Compound & Space group & Method & Remark & Magnetization M [Bohr magnetons per atom] \\
\hline
lithium barium phosphide Li2BaP2 & No. 139 & r2SCAN meta-GGA & - & 0.0 \\
intermetallic Sc2Co & No. 140 & r2SCAN+rVV10 & - & 0.0 \\
Al2VO5 & Cmcm & HSE06 hybrid DFT & the magnetic order is undecided & 0.1 \\
Ba3Bi2(PO4)4 & C2/c & HSE06 hybrid DFT & - & 0.0 \\
barium hafnium oxide Ba2HfO4 & No. 139 & PBE0 & - & 0.0 \\
Nb5Ga4 & P63/mcm & r2SCAN meta-GGA & - & 0.0 \\
lithium manganese titanium oxide Li3Mn3Ti2O10 & No. 2 & r2SCAN+U & - & 0.0 \\
barium aluminum silicide Ba2Al3Si & No. 25 & r2SCAN meta-GGA & - & 0.0 \\